{"compound": "PbMg12Zn11Se24", "space_group": "Pm", "system": "shells: Se 4p", "method": "PBEsol-1/2 on Se 4p", "band gap in PBEsol-1/2 on Se 4p [eV]": 2.33}